Simulation summary

palladium monosilicide (PdSi) (Pmmn, orthorhombic), (001) surface, film thickness 5.0 Å; GGA-PBEsol; mean NN distance: 2.441 Å; film thickness t from the outermost nuclear positions: 3.061 Å; minimum distance between any two atoms: 2.441 Å
FePtNi (P3m1, trigonal), (11-20) surface, film thickness 6.6 Å; GGA-PBEsol; density of electronic states g(E) within roughly 0.2 eV on either side of the Fermi level: 0.984 states/eV per atom; spin polarization near the Fermi level: -43.95 %; largest single-site spin moment (m_max): 3.022 Bohr magnetons
ScInN2, film with its surfaces parallel to the (010) planes, film thickness ~9 Å; LDA (VWN); computed minimum direct energy gap: 1.885 eV
In4GaSb5 (R3m, rhombohedral); MACE-MPA-0 (machine-learned potential) (remark: without LO-TO splitting); highest optical phonon frequency at Γ: 189 1/cm
Fe5PtNi4 (Pmmm, orthorhombic), (110) surface, film thickness 4.2 Å; GGA-PBE; mean NN distance: 2.440 Å; film thickness t from the outermost nuclear positions: 2.332 Å; minimum distance between any two atoms: 2.409 Å
YSc2AlN4 (I-4m2); r2SCAN meta-GGA (remark: doubtful: it includes the strain energy of another functional's geometry); mixing enthalpy with respect to I4/mmm YSc3N4 and I4/mmm YAl3N4: 75.45 meV atom⁻¹
Ga3AlN4 (P-43m, cubic), neutral antisite gallium on the aluminum sublattice (Ga_Al), 32-atom supercell, elemental reference states; AM05 (remark: doubtful: it includes the strain energy of another functional's geometry); defect formation energy: 1.66 eV
Zn2SSe (R3m, rhombohedral), (11-20) surface, film thickness 4.0 Å; HSE06@PBE; electron affinity: 3.11 eV
SnSi2CGe2 (Imm2, orthorhombic); PET-OMAD-S (machine-learned potential); G_VRH: 37.93 GPa; VRH Young's modulus: 99.85 GPa
1T-niobium disulphide, neutral hydrogen interstitial (H_i), Nb-rich chemical potentials, 27 atoms per supercell, biaxial ε_∥ = +1% in (0001); PBE+D3(BJ); defect formation energy: -0.12 eV
Ba4SeS3 (Pm-3m, cubic); PET-OMat-S (machine-learned potential); volume per atom: 34.6 Å3/atom
Au4In4Sn3Sb (Pm); optB88-vdW (remark: doubtful: it includes the strain energy of another functional's geometry); mixing enthalpy with respect to Amm2 AuInSn and Amm2 AuInSb: 0.891 meV atom⁻¹